AlIn$_{3}$Ga$_{2}$Te$_{4}$S$_{4}$ (Pm, monoclinic) by DFT-r2SCAN (remark: doubtful: it includes the strain energy of another functional's geometry) => energy relative to the composition-weighted average of In$_{2}$GaTe$_{2}$S$_{2}$ and Al$_{2}$GaTe$_{2}$S$_{2}$ in their Pm forms 0.986 meV per atom